First-principles data

trigonal TaNbVN3 (P3m1), +1.5% equibiaxial strain in (0001), other strain components zero by rev-vdW-DF2 → density of states within about 0.2 eV of the Fermi energy 0.149 states/eV per atom, E(ε) − E(0) 10.87 meV atom⁻¹, mean in-plane stress (negative in compression) 11.04 GPa
tetragonal Hf3Ni (I4/mmm) by DFT (LDA) → density of states within about 0.2 eV of the Fermi energy 1.148 states/eV per atom
MoSeTe (P3m1), on the lattice of MnSeTe by DFT (r2SCAN) → density of states within about 0.2 eV of the Fermi energy 0.495 states/eV per atom, average Fermi velocity 1.819 10⁵ m/s
Ti3GeO (Pm-3m) by DFT (PBEsol) → density of states within about 0.2 eV of the Fermi energy 1.484 states/eV per atom, degree of spin polarisation around E_F 7.90 %, elastic stiffness coefficient c11 159.9 GPa, elastic stiffness coefficient c12 174.2 GPa, elastic stiffness coefficient c44 6.73 GPa, largest single-site spin moment (m_max) 0.186 Bohr magnetons
rhombohedral rhenium(VI) fluoride (R-3), pressurized to 4 GPa by rVV10 → density of states within about 0.2 eV of the Fermi energy 0.958 states/eV per atom, degree of spin polarisation around E_F 99.94 %, largest single-site spin moment (m_max) 0.543 Bohr magnetons
monoclinic VPtTe4 (P2/m), cell parameters taken from TaPtTe4 by rev-vdW-DF2 → density of states within about 0.2 eV of the Fermi energy 0.603 states/eV per atom, degree of spin polarisation around E_F 48.49 %, largest single-site spin moment (m_max) 1.585 Bohr magnetons
rhombohedral Ti2GaC (R3m), +2% uniaxial deformation along [1-100] by HISS+SOC → density of states within about 0.2 eV of the Fermi energy 0.212 states/eV per atom, average Fermi velocity 6.291 10⁵ m/s
Co2Pd2Ni3 (C2/m) by DFT (r2SCAN) → density of states within about 0.2 eV of the Fermi energy 0.818 states/eV per atom, degree of spin polarisation around E_F -71.34 %, largest single-site spin moment (m_max) 2.150 Bohr magnetons
hexagonal InTa3Bi5 (P6/mmm), ε_biax = -1% in the (10-10) plane by hybrid DFT (HSE06) (remark: doubtful: the k-mesh, or the interpolation on it, may be too coarse) → density of states within about 0.2 eV of the Fermi energy 0.430 states/eV per atom
Ti5Zn3 (Cmmm), on the lattice of Ti5Al3 by DFT (PBEsol) → density of states within about 0.2 eV of the Fermi energy 1.227 states/eV per atom
monoclinic Al3Te2Se2 (C2/m) by DFT (r2SCAN) → density of states within about 0.2 eV of the Fermi energy 0.214 states/eV per atom
tetragonal Ru4PtGa5 (P4/mmm) by SG4 → density of states within about 0.2 eV of the Fermi energy 0.698 states/eV per atom
monoclinic HfNb2MoC4 (C2/m), -1.5% uniaxial deformation along [001] by vdW-DF-C09 → density of states within about 0.2 eV of the Fermi energy 0.416 states/eV per atom, E(ε) − E(0) 3.378 meV atom⁻¹, σ_uniaxial (tensile > 0) -6.622 GPa
In2Au4SbP (I4/mmm) by AM05 (remark: doubtful) → density of states within about 0.2 eV of the Fermi energy 0.457 states/eV per atom
cubic KCaTa2O6 (Fm-3m) by DFT (PBEsol) → density of states within about 0.2 eV of the Fermi energy 0.160 states/eV per atom, Hill shear modulus 104.0 GPa, E_VRH 266.8 GPa, elastic stiffness coefficient c11 440.0 GPa, elastic stiffness coefficient c12 87.01 GPa, elastic stiffness coefficient c44 71.91 GPa
FePt2Mn (Pmmm) by hybrid DFT (HSE06) (remark: not the ground state; doubtful: it relaxed to a cell whose proportions differ from the given one's by over 8%) → density of states within about 0.2 eV of the Fermi energy 0.317 states/eV per atom, degree of spin polarisation around E_F -43.33 %, largest single-site spin moment (m_max) 4.331 Bohr magnetons
orthorhombic Ti3NbW2Ag2 (Pmm2), pressurized to 3 GPa by hybrid DFT (HSE06) → density of states within about 0.2 eV of the Fermi energy 0.776 states/eV per atom
full-Heusler MnCo2Si, ε_biax = +2% in the (111) plane by DFT (PBEsol) → density of states within about 0.2 eV of the Fermi energy 0.309 states/eV per atom, average Fermi velocity 5.095 10⁵ m/s, degree of spin polarisation around E_F 98.74 %, largest single-site spin moment (m_max) 2.967 Bohr magnetons, E(ε) − E(0) 13.03 meV atom⁻¹, mean in-plane stress (negative in compression) 9.442 GPa [measured: unstrained MnCo2Si (L21, Fm-3m): ordered moment 3.6 μB (for Mn)]
tetragonal AuAg8 (I4/mmm), ε_biax = +1% in the (001) plane by DFT (r2SCAN) → density of states within about 0.2 eV of the Fermi energy 0.257 states/eV per atom, E(ε) − E(0) 0.780 meV atom⁻¹, mean in-plane stress (negative in compression) 0.864 GPa
tetragonal WTa5Ag2 (P-4m2) by DFT (LDA) → density of states within about 0.2 eV of the Fermi energy 1.412 states/eV per atom
orthorhombic CuIn5 (Cmmm) by DFT (r2SCAN) (remark: doubtful: the k-mesh, or the interpolation on it, may be too coarse) → density of states within about 0.2 eV of the Fermi energy 0.450 states/eV per atom
orthorhombic Au3Al (Immm) by hybrid DFT (HSE06) → density of states within about 0.2 eV of the Fermi energy 0.171 states/eV per atom, average Fermi velocity 11.32 10⁵ m/s
rhombohedral CaRuPb2O6 (R-3), +4.5% uniaxial deformation along [1-100] by r²SCAN+rVV10 → density of states within about 0.2 eV of the Fermi energy 0.209 states/eV per atom, degree of spin polarisation around E_F 98.29 %, largest single-site spin moment (m_max) 1.317 Bohr magnetons
orthorhombic In3BAs4 (Imm2) by DFT (PBEsol) → density of states within about 0.2 eV of the Fermi energy 0.168 states/eV per atom